GaMg [No. 88] was studied in r²SCAN, where its density equals 4.13 g cm⁻³, its energy relative to competing phases equals 6 meV atom⁻¹, its E_coh per atom equals 2.44 eV/atom and its electronic DOS g(E_F) equals 0.30 per eV per atom.
Within r²SCAN, Ag₂SiO₃ [No. 19] is found to have a density of 6.01 g cm⁻³, an energy relative to competing phases of 13 meV atom⁻¹ and an E_coh per atom of 4.71 eV/atom. In experiments on it, the density is 6070 kg/m³ (orthorhombic).
Sc₂SbS [No. 166] was studied in r2SCAN+rVV10, where its density equals 4.80 g cm⁻³, its energy relative to competing phases equals 69 meV atom⁻¹, its E_coh per atom equals 5.16 eV/atom and its electronic DOS g(E_F) equals 0.46 per eV per atom.
ReLa₂O₅ [No. 87] was studied in r²SCAN, where its density equals 7.49 g cm⁻³, its energy relative to competing phases equals -48 meV atom⁻¹ and its E_coh per atom equals 6.77 eV/atom.
Within r²SCAN, Au₆YSi₂ [No. 123] is found to have a density of 13.57 g cm⁻³, an energy relative to competing phases of 10 meV atom⁻¹, an E_coh per atom of 4.14 eV/atom and an electronic DOS g(E_F) of 0.31 per eV per atom.
ordered CdSe₀.₂₅S₀.₇₅ [No. 31] was studied in r²SCAN, where its density equals 4.95 g cm⁻³, its energy relative to competing phases equals 2 meV atom⁻¹ and its E_coh per atom equals 2.76 eV/atom.
Cu₂TeSe₂ [No. 12] was studied in r2SCAN+rVV10, where its density equals 6.81 g cm⁻³, its energy relative to competing phases equals 178 meV atom⁻¹, its E_coh per atom equals 3.21 eV/atom and its electronic DOS g(E_F) equals 0.32 per eV per atom.
Within r2SCAN+rVV10, Al₂Si₄O₁₂ [No. 2] is found to have a density of 2.77 g cm⁻³, an energy relative to competing phases of 82 meV atom⁻¹ and an E_coh per atom of 6.29 eV/atom.
DyAuIn2 [Cmcm] was studied in r²SCAN, where its density equals 10.76 g cm⁻³, its energy relative to competing phases equals 54 meV atom⁻¹ and its electronic DOS g(E_F) equals 0.40 per eV per atom.
Within r²SCAN, MgNi₂O₅ [No. 63] is found to have a density of 3.61 g cm⁻³, an energy relative to competing phases of 231 meV atom⁻¹, an E_coh per atom of 4.35 eV/atom and an electronic DOS g(E_F) of 0.37 per eV per atom.
La₃RbSe₄ [No. 194] was studied in r2SCAN+rVV10, where its density equals 5.52 g cm⁻³, its energy relative to competing phases equals 14 meV atom⁻¹, its E_coh per atom equals 5.19 eV/atom and its electronic DOS g(E_F) equals 0.39 per eV per atom.
Sc2NiAs [P21/m] was studied in r2SCAN+rVV10, where its density equals 5.28 g cm⁻³, its energy relative to competing phases equals 58 meV atom⁻¹, its E_coh per atom equals 5.08 eV/atom and its electronic DOS g(E_F) equals 0.31 per eV per atom.
Within rev-vdW-DF2, 2H-NbTe2 [P63/mmc] is found to have a density of 7.18 g cm⁻³, an energy relative to competing phases of 32 meV atom⁻¹ and an electronic DOS g(E_F) of 1.17 per eV per atom. In the lab, NbTe2 (hexagonal) shows a density of 7.6 g/cm³ (298 K).
Pb2ZrTiO6 [I4mm] was studied in r²SCAN, where its density equals 7.94 g cm⁻³, its energy relative to competing phases equals 31 meV atom⁻¹ and its E_coh per atom equals 5.92 eV/atom.
Mo₃Ti₅ [No. 25] was studied in r²SCAN, where its density equals 6.69 g cm⁻³, its energy relative to competing phases equals 60 meV atom⁻¹, its E_coh per atom equals 5.07 eV/atom and its electronic DOS g(E_F) equals 1.42 per eV per atom.
rhombohedral Al₄C₃ [No. 166] was studied in r²SCAN, where its density equals 2.98 g cm⁻³, its energy relative to competing phases equals -220 meV atom⁻¹ and its E_coh per atom equals 5.54 eV/atom. Experimentally, it has a density of 2.95 g/cm³ (D71).
NaCl-type InTe was studied in r²SCAN, where its density equals 6.66 g cm⁻³, its energy relative to competing phases equals 90 meV atom⁻¹, its E_coh per atom equals 2.72 eV/atom and its electronic DOS g(E_F) equals 0.46 per eV per atom. In the lab, InTe (tetragonal, I4/mcm) shows a density of 6.29 g/cm³.
Within r²SCAN, Cd₂CaSb₂ [No. 164] is found to have a density of 5.83 g cm⁻³, an energy relative to competing phases of -61 meV atom⁻¹ and an E_coh per atom of 2.46 eV/atom.
Within r²SCAN, antiperovskite Li₃OCl is found to have a density of 2.10 g cm⁻³, an energy relative to competing phases of 25 meV atom⁻¹ and an E_coh per atom of 3.77 eV/atom.
Cd₄Pt₄K₃ [No. 217] was studied in r²SCAN, where its density equals 7.55 g cm⁻³, its energy relative to competing phases equals 193 meV atom⁻¹, its E_coh per atom equals 2.82 eV/atom and its electronic DOS g(E_F) equals 0.24 per eV per atom.
Within r²SCAN, IrNi₅ [No. 12] is found to have a density of 11.92 g cm⁻³, an energy relative to competing phases of 15 meV atom⁻¹, an E_coh per atom of 5.03 eV/atom and an electronic DOS g(E_F) of 1.09 per eV per atom.
Cd₄GeS₆ [No. 9] was studied in r²SCAN, where its density equals 4.53 g cm⁻³, its energy relative to competing phases equals 1 meV atom⁻¹ and its E_coh per atom equals 3.05 eV/atom. When Cd4GeS6 (Cc) is measured, the density is 4.57 g/cm³ (monoclinic).
ordered AlSb₀.₂₅As₀.₇₅ [No. 215] was studied in r2SCAN+rVV10, where its density equals 3.89 g cm⁻³, its energy relative to competing phases equals 30 meV atom⁻¹ and its E_coh per atom equals 3.85 eV/atom.
Within r2SCAN+rVV10, LaAsP [No. 14] is found to have a density of 5.67 g cm⁻³, an energy relative to competing phases of 24 meV atom⁻¹ and an E_coh per atom of 4.86 eV/atom.
Within r²SCAN, Sc₃SbTe₃ [No. 221] is found to have a density of 5.34 g cm⁻³, an energy relative to competing phases of 110 meV atom⁻¹, an E_coh per atom of 4.30 eV/atom and an electronic DOS g(E_F) of 0.20 per eV per atom.
PaTaO5 [C2/c] was studied in r²SCAN, where its density equals 8.23 g cm⁻³, its energy relative to competing phases equals -9 meV atom⁻¹ and its E_coh per atom equals 7.57 eV/atom.
Within r²SCAN, Al₃NdCaO₇ [No. 35] is found to have a density of 4.07 g cm⁻³ and an energy relative to competing phases of 16 meV atom⁻¹. As measured, Al3NdCaO7 (melilite type, P-421m) has a density of 4.034 g/cm³.
Within r2SCAN+rVV10, In₄As₃S [No. 121] is found to have a density of 5.19 g cm⁻³, an energy relative to competing phases of 111 meV atom⁻¹, an E_coh per atom of 3.18 eV/atom and an electronic DOS g(E_F) of 0.25 per eV per atom.
HfSc₂Se₄ [No. 65] was studied in r²SCAN, where its density equals 6.16 g cm⁻³, its energy relative to competing phases equals 20 meV atom⁻¹, its E_coh per atom equals 5.27 eV/atom and its electronic DOS g(E_F) equals 0.47 per eV per atom.
Within r2SCAN+U, KCrS₂O₈ [No. 12] is found to have a density of 2.91 g cm⁻³ and an energy relative to competing phases of -38 meV atom⁻¹.
Ni₂Sr₃O₅ [No. 71] was studied in r2SCAN+U+rVV10, where its density equals 5.70 g cm⁻³ and its energy relative to competing phases equals 96 meV atom⁻¹.
Within r2SCAN+rVV10, Zn4Se3S [Pmn21] is found to have a density of 5.09 g cm⁻³, an energy relative to competing phases of 8 meV atom⁻¹ and an E_coh per atom of 3.10 eV/atom.